Calculated properties

an O vacancy with added N near the interface of monoclinic HfO2(001) on amorphous SiO2, 0.6 Å into the amorphous SiO2 from interface 1 by DFT-r2SCAN (remark: one site in one model; a metastable level in HSE06; the defect moves or rebonds away from this site; includes a wider rearrangement of the stack; the same calculation in HSE06 missed its lab check) -> (+1/0) charge transition level above the VBM of monoclinic HfO2 2.34 eV